Computed values

CTa2 (P-3m1), on the lattice of CV2 by PW91 -> calculated E_gap 0.00 eV [lab value: unstrained CTa2 (hexagonal): band gap = 0 eV (metallic, no gap)]
Mg2PBr (R3m) by HSE06@PBE -> calculated E_gap 1.24 eV